With PBE+D3(BJ), we obtain for a 2D sheet of BiSbTe₃ (biaxial in-plane strain ε = +1.5%) an electron affinity of 4.5 eV.
Calculations on a 2D sheet of GeS with rVV10 (remark: doubtful: it relaxed to a cell whose proportions differ from the given one's by over 8%) yield an electron affinity of 3.5 eV.
Calculations on a 2D sheet of SbVC₂ with rev-vdW-DF2 (remark: doubtful) yield an electron affinity of 5.5 eV.
Calculations on a sheet of Bi2S3 (+2% biaxial strain in its plane) with DFT (PBEsol) yield an electron affinity of 4.7 eV.
With DFT (PBE), we obtain for a 2D sheet of NbSeI₂ an electron affinity of 4.5 eV.
Calculations on a 2D sheet of MoS₂ (biaxial in-plane strain ε = +1.2%) with DFT (PBE) yield an electron affinity of 4.5 eV.
With r2SCAN meta-GGA, we obtain for a sheet of HfSnSiGeTe8 (remark: doubtful) an electron affinity of 4.7 eV.
With TPSS, we obtain for a sheet of CoIrCl6 an electron affinity of 5.3 eV.
Calculations on a sheet of In6Se5S with HSE06@PBE (remark: doubtful) yield an electron affinity of 4.3 eV.
Calculations on a 2D sheet of TiSnF₈ (biaxial in-plane strain ε = +1%) with optB86b-vdW yield an electron affinity of 6.9 eV.
With PBE+U, we obtain for a sheet of NiCl2 (+2.4% biaxial strain in its plane) an electron affinity of 4.7 eV.
Calculations on a 2D sheet of PbPSe₃ (lattice fixed to that of PbPTe₃) with HSE06@PBE yield an electron affinity of 4.4 eV.
Calculations on a 2D sheet of TeMoO₆ with rVV10 (remark: doubtful) yield an electron affinity of 8.1 eV.
Calculations on a 2D sheet of MoTe₂ (uniaxially strained in-plane by -0.8%, normal to a shortest lattice vector) with HSE06@PBE yield an electron affinity of 3.3 eV.
Calculations on a 2D sheet of Ge₂SbAlS₅ with RPBE (remark: doubtful) yield an electron affinity of 4.0 eV.
With HSE06@PBE, we obtain for a sheet of AsI3 (+0.5% biaxial strain in its plane) an electron affinity of 3.6 eV.